Simulation summary

## acac adsorbed on Al/Ni-terminated NiAl(110), acac: acetylacetonate
rev-vdW-DF2 results
d$_{min}$(O–Al), adsorbate O to surface Al: 1.83 angstrom
max. C-C bond length (adsorbate): 1.50 angstrom
C-O bond length of the adsorbed species: 1.29 angstrom

## gaseous NbBr, name: niobium monobromide
CCSD(T)//ωB97X-D3(BJ) results
remark: not checked against measurements; a ground state's spin is unsure
adiabatic electron affinity: 1.18 eV
VDE of the anion: 1.30 eV

## an SnS-type monolayer of SnSe, at +1% biaxial strain, relaxed from a polar start
r2SCAN+rVV10 results
remark: not checked against measurements
lattice constant along the armchair direction: 4.526 angstrom
lattice constant along the zigzag direction: 4.218 angstrom
distance between the top and bottom atomic planes: 2.90 angstrom
cation off-centering along the armchair direction: 0.400 angstrom
in-plane polarization P_2D: 316 pC/m
effective charge per metal atom averaged over the polar displacement: 4.7 e

## MeOH adsorbed on Ge(100)-(2×1), with one OH and one H on each dimer, and every OH on the same side of the row, intact molecule, surface coverage 0.78 nm^-2
r2SCAN+rVV10 results
minimum H-bond length, surface O-H···O (H···acceptor distance): 1.72 angstrom
maximum change in O–H bond length upon adsorption: 0.017 angstrom
maximum change in C–H bond length upon adsorption: 0.003 angstrom
maximum change in C–O bond length upon adsorption: 0.001 angstrom

## thermal ALD of NbSi2 on Si-terminated NbSi2(10-12) from NbH3Cp2, then Si2H6, doses: 10 Pa for 2 s then 100 Pa for 10 s, with 5 s purges
a mean-field microkinetic model on rev-vdW-DF2 (worse than guessing on published processes) results
remark: this model missed its lab check; the model has no sink for the precursor's carbon, so any that stays limits growth; saturation is unsure, as dense layers rebuild the surface; no growth of NbSi2, with solid SiC favoured; that may be false, as this functional puts deposition too far uphill
net Nb loading per cycle at T = 400 °C: 0.00 atoms/nm²
net Si loading per cycle at T = 400 °C: 0.00 atoms/nm²

## gaseous SiCl3(NSi2H6), name: trichloro(disilylamino)silane
ωB97M-V//ωB97X-D3(BJ) results
remark: not checked against measurements
vertical IP: 10.22 eV
adiabatic ionisation potential (AIP): 9.55 eV
adiabatic electron affinity: 0.50 eV
VDE of the anion: 2.80 eV

## amorphous SiO$_{2}$ with 4.1 OH per 100 Å² of surface, reaction O-H* + AlMe2(OiPr) → O-AlMe2* + iPrOH (AlMe2(OiPr) = isopropoxodimethylaluminium) at a full inhibitor layer of (dimethylamino)trimethylsilane (bound by SiMe3(NMe2) + H* → SiC3H9* + C2H7N; 2.8 per nm²), less one molecule per cell,, A = 1.45 nm², P = 10 Pa
transition-state theory on HSE06-D3(BJ)//r2SCAN+rVV10 results
remark: not checked against measurements; from a constrained structure, not a true saddle; one patch of a glass that a learned potential made; the slab has a lower form; the true top may be higher; with estimated vibrations
log₁₀ of the net reaction rate per surface site (s⁻¹) at 150 °C, side reactions ignored: 4.3
log₁₀ of the net reaction rate per surface site (s⁻¹) at 250 °C, side reactions ignored: 3.7
log₁₀ of the net reaction rate per surface site (s⁻¹) at 350 °C, side reactions ignored: 2.7

## (2×1) reconstruction of clean Si(001), band of the rock of CH3 bonded to Si (mixed with the twist of SiH2 bonded to C and Ge; the higher in wavenumber of 2 such; one mode per cell) at the reacting site after the step SiH3CH3(g) → SiH2CH3* + H* (at neighbouring atoms of two dimers in one row (bare Si and bare Ge)), slab model with a cell area of 2.4 nm²
rev-vdW-DF2 results
remark: not checked against measurements; the product may have lower forms
IR band intensity per simulation cell (electric field along the surface normal): 0.0 km/mol

## glassy Si$_{3}$N$_{4}$, one He atom, bottleneck in one glass cell, ring composition 4 Si + 4 N, center-to-nearest-atom distance 1.62 Å in the unperturbed host, shortest contact r(He···Si) = 1.78 Å
PBE0-D3(BJ) on r2SCAN+rVV10 geometries results
remark: not checked against measurements; a learned potential made the glass
percolation barrier for permeation through the glass, measured from the free gas: 2.25 eV
energy barrier for diffusion along the easiest path through the glass (highest point minus lowest-energy site): 1.98 eV

## amorphous SiO$_{2}$ containing one OH for every six silicon atoms (simulated as Si$_{36}$O$_{75}$H$_{6}$), reaction Si-OH + NH3 → Si-NH2 + H2O of one molecule with one Si-OH bond, one representative site: d(Si–O) = 1.61 Å, ∠Si–O–H = 119°, attacked Si neighbors 4 O, leaving O neighbors 1 H + 1 Si
r2SCAN+rVV10 results
remark: the glass is a bond-switching model
ZPE correction to the energy of the reactant complex (relative to the isolated molecule and pristine glass): 0.15 eV
zero-point energy correction to the transition-state energy relative to the free gas and the empty glass: 0.04 eV
ZPE correction to the reaction energy (relative to the free gas and the empty glass, by-product removed to the gas phase): -0.03 eV

## dissociative electron attachment to gas-phase WF(OH) yielding F⁻ and W(OH)
r2SCAN-D4//ωB97X-D3(BJ) results
remark: not checked against measurements; a ground state's spin is unsure
minimum energy thermochemically required for the reaction at 0 K: 3.06 eV

## surface-hydroxylated (0001) α-Al$_{2}$O$_{3}$ (areal density of bridging OH = 15.3 nm⁻²), C atom (in C4H12NSi; bonded to N and 3 C) of the adsorbed product of the step O-H* + SiH2(NHtBu)2 → O-SiH2(NHtBu)* + tBuNH2, 0.73 nm⁻² coverage
r2SCAN+rVV10 results
remark: the product may have lower forms
bond length d(C-N): 1.47 angstrom
d_C-C: 1.53 angstrom
z coordinate relative to the highest non-hydrogen atom of the slab without adsorbate: 3.5 angstrom